{"compound": "trigonal LuYIn2O6", "space_group": "#156", "system": "at 9 gigapascals", "method": "DFT-PBEsol", "electron band mass [m_0]": 0.30}
{"compound": "trigonal Zn8S7Se", "space_group": "#156", "system": "at 20 gigapascals", "method": "mBJ", "electron band mass [m_0]": 0.51}
{"compound": "cubic CsPbF3", "space_group": "#221", "system": "at 2 gigapascals", "method": "PBE+D3(BJ)", "electron band mass [m_0]": 0.41}
{"compound": "trigonal ScCu2InO4", "space_group": "#164", "method": "mBJ", "electron band mass [m_0]": 0.61}
{"compound": "monoclinic BaTiO2S", "space_group": "#6", "system": "-0.8% strain applied along the [010] axis", "method": "DFT (LDA)", "remark": "doubtful", "electron band mass [m_0]": 0.69}
{"compound": "orthorhombic Ge3HfO8", "space_group": "#71", "method": "GLLB-SC", "electron band mass [m_0]": 0.32}
{"compound": "cubic CsPbBr3", "space_group": "Pm-3m", "method": "GLLB-SC", "electron band mass [m_0]": 0.25}
{"compound": "tetragonal Ba2ZrHfO6", "space_group": "#123", "method": "LAK", "electron band mass [m_0]": 0.49}
{"compound": "trigonal Al2AsSb", "space_group": "#156", "system": "+2% uniaxial deformation along [0001], cell otherwise fixed", "method": "DFT-r2SCAN", "electron band mass [m_0]": 0.11}
{"compound": "NaLi2Bi3S6", "space_group": "C2/m", "method": "DFT-PBE", "electron band mass [m_0]": 0.26}
{"compound": "tetragonal Ga2AlP2As", "space_group": "#119", "method": "DFT-r2SCAN", "remark": "doubtful", "electron band mass [m_0]": 0.36}
{"compound": "zinc blende AlAs", "system": "+2.4% strain applied along the [001] axis", "measured": "unstrained AlAs (F-43m): electron mass = 0.71 m_e (low temperature)", "method": "DFT (LDA)", "electron band mass [m_0]": 0.32}
{"compound": "tetragonal YAlO3", "space_group": "#140", "method": "DFT-r2SCAN", "electron band mass [m_0]": 0.63}
{"compound": "Ba2PbSnO6", "space_group": "I4/m", "system": "at 6 GPa", "method": "GLLB-SC", "electron band mass [m_0]": 0.26}
{"compound": "GeBiSb3Te7", "space_group": "P3m1", "method": "DFT-PBE", "electron band mass [m_0]": 0.11}
{"compound": "Ge2N2O", "space_group": "Cmc21", "system": "+3% biaxial strain in the (001) plane", "method": "DFT (LDA)", "electron band mass [m_0]": 0.30}
{"compound": "rhombohedral BaCdF2Cl2", "space_group": "#166", "method": "BLYP", "electron band mass [m_0]": 0.72}
{"compound": "rhombohedral MgCdS2", "space_group": "#160", "system": "(0001) biaxial strain, ε = +1%", "method": "DFT-PBE", "electron band mass [m_0]": 0.19}
{"compound": "trigonal InAlN2", "space_group": "#156", "method": "PBE+D3(BJ)", "electron band mass [m_0]": 0.13}
{"compound": "Sr2Pb2ZrSnTi2O12", "space_group": "I4mm", "system": "-3% biaxial strain in the (110) plane, other dimensions held", "method": "DFT-PBEsol", "remark": "doubtful", "electron band mass [m_0]": 0.67}
{"compound": "fluorite TiO2", "space_group": "#225", "measured": "TiO2 (anatase, I41/amd): electron mass = 1 m_e (single crystal)", "method": "DFT-r2SCAN", "electron band mass [m_0]": 0.83}
{"compound": "tetragonal PbO", "method": "DFT-r2SCAN", "electron band mass [m_0]": 0.33}
{"compound": "tetragonal MgGeO3", "space_group": "#99", "system": "at 0.5 gigapascals", "method": "PBE+D3(BJ)", "electron band mass [m_0]": 0.24}
{"compound": "tetragonal TaSbO5", "space_group": "#107", "system": "at 10 gigapascals", "method": "optB86b-vdW", "electron band mass [m_0]": 1.11}
{"compound": "trigonal TiSi3O8", "space_group": "#156", "method": "DFT-PBEsol", "remark": "doubtful", "electron band mass [m_0]": 4.39}
{"compound": "Rb4Pd3Ni3S8", "space_group": "C2", "system": "+1% biaxial strain in the (001) plane", "method": "DFT-r2SCAN", "electron band mass [m_0]": 1.05}
{"compound": "triclinic CuMnO2", "space_group": "#2", "method": "DFT-PBE", "electron band mass [m_0]": 0.92}
{"compound": "rhombohedral AgScF4", "space_group": "#166", "method": "DFT-r2SCAN", "electron band mass [m_0]": 0.64}
{"compound": "wurtzite MgO", "space_group": "#186", "system": "in the ZnO lattice", "method": "DFT-PBE", "electron band mass [m_0]": 0.33}
{"compound": "Zr2N2S", "space_group": "P-3m1", "method": "DFT-PBEsol", "electron band mass [m_0]": 0.42}
{"compound": "hexagonal K5AuAs2", "space_group": "#194", "system": "(10-10) biaxial strain, ε = +1.6%", "method": "DFT-PBEsol", "remark": "doubtful: the gap is so narrow that the bands may be inverted", "electron band mass [m_0]": 0.22}
{"compound": "trigonal GaAlN2", "space_group": "#156", "method": "GLLB-SC", "electron band mass [m_0]": 0.25}